Bi2 Se1 Te2 [#11] | r2SCAN+rVV10 | CBM effective mass: 0.17 m0